DFT results

Compound  Case  Method  Voronoi atomic spin population ρ [electrons]
Si (silicon)  Zn-vacancy complex, charge -1, spin 1/2, about Cs symmetry, nucleus: Si with 3 Si at 2.35 to 2.39 Å and 1 Zn at 2.73 Å, 5.51 Å from the atom with the most spin  DD-PBE0 on HSE06 geometries  0.167